Task: estimate the PBE result for Ga2Co3Zr3Si [Amm2].
Answer: incompressibility 153 GPa

Task: estimate the r²SCAN result for WVB2 [Amm2].
Answer: incompressibility 327 GPa

Task: estimate the r²SCAN result for potassium lanthanum sulfide [R-3m].
Answer: incompressibility 40 GPa

Task: estimate the r²SCAN result for PbBaF4 [P4/mmm].
Answer: incompressibility 69 GPa

Task: estimate the r²SCAN result for BiAgEu [P63mc].
Answer: incompressibility 46 GPa

Task: estimate the r²SCAN result for GaSrGe [P63mc].
Answer: incompressibility 51 GPa

Q: What does r²SCAN give for platinum cobaltate [R-3m]?
A: The incompressibility is 264 GPa.

Task: estimate the r²SCAN result for Cu3Au-type Zn3Ti (no spin).
Answer: incompressibility 113 GPa

Q: What does r²SCAN give for IrLiTe4 [P21/c]?
A: The incompressibility is 56 GPa.

Task: estimate the r²SCAN result for lithium cuprate [Immm].
Answer: incompressibility 101 GPa

Task: estimate the PBE result for Be4TiSc [F-43m].
Answer: incompressibility 104 GPa

Q: What does r²SCAN give for ScCuPb [F-43m]?
A: The incompressibility is 85 GPa.

Q: What does r²SCAN give for C15 Rh2Sr?
A: The incompressibility is 118 GPa.

Q: What does r²SCAN give for SrCoRhSi2 [I-4m2]?
A: The incompressibility is 84 GPa.

Q: What does PBE give for GaAu2Dy [P21/c]?
A: The incompressibility is 98 GPa.

Task: estimate the r²SCAN result for WTi2B2P2 [P63/mmc] (no spin).
Answer: incompressibility 215 GPa